{"compound": "WFeCo₂", "space_group": "Fm-3m", "method": "r2SCAN", "E_f [eV/atom]": 0.1}
{"compound": "Y₅GaTe₅", "space_group": "C2/m", "method": "r²SCAN+rVV10", "rigidity modulus [GPa]": 32.6, "Young's modulus of elasticity [GPa]": 80.4, "transverse contraction ratio": 0.24, "mass per unit volume [g/cc]": 5.62, "B [GPa]": 50.2, "universal anisotropy": 0.96}
{"compound": "Ag₅Au₃S₄", "space_group": "P1", "method": "r2SCAN", "energy separation ΔE to the next valence band [eV]": 0.58}
{"compound": "K₅HF₄", "space_group": "C2/m", "method": "r2SCAN", "electron effective mass m_e* along the b direction [m_e]": 0.68, "m_e* at 9° from a [m_e]": 0.74, "m_e* (9° from c*) [m_e]": 1.8}